- bixbyite indium(III) oxide (Ia-3), Pd(In) defect, lowest-energy configuration for each charge state: DD-r²SCAN (remark: not checked against measurements) P_min (q = +1, EF at VBM), lowest principal value of the elastic dipole tensor Pij (P > 0 for expansion) -8.1 eV, elastic dipole P_mid (intermediate eigenvalue, positive for outward expansion of the crystal), charge +1, EF = VBM -8.1 eV, highest principal component of the elastic dipole tensor, P_max (charge state +1, Fermi level at the valence band maximum, positive for expansion of the host) -6.3 eV
- Ru_Mo point defect in suspended monolayer 2H-MoSe2: rev-vdW-DF2 lowest-energy charge state for a mid-gap Fermi level 0.00 e
- gas-phase dissociative ionization e⁻ + TiEtCl2 → TiEtCl⁺ + Cl + 2 e⁻: CCSD(T)//ωB97X-D3(BJ) (remark: not checked against measurements) thermochemical threshold Eth(0 K) 11.75 eV
- Y-doped zinc-blende AlN (4.17% of cations replaced), 0 GPa, Al46Y2N48 quasirandom supercell, single configuration: LDA (remark: not checked against measurements) lattice parameter a 4.377 angstrom